Task: estimate the DFT-r2SCAN result for Ta$_{2}$N$_{3}$Cl (No. 12) (partner: Cu(001)).
Answer: r²SCAN adhesion energy per unit area on copper (001) 0.10 J/m2, r2SCAN wetting ratio with Cu(001) 0.03 and specific interfacial energy in contact with copper (001) using the r2SCAN functional 1.80 J/m2

Task: estimate the DFT-r2SCAN result for β-MgPd$_{3}$ (No. 221) (partner: Cu(001), face: (0 0 1)).
Answer: r²SCAN adhesion energy per unit area on copper (001) 3.07 J/m2 and r2SCAN wetting ratio with Cu(001) 0.88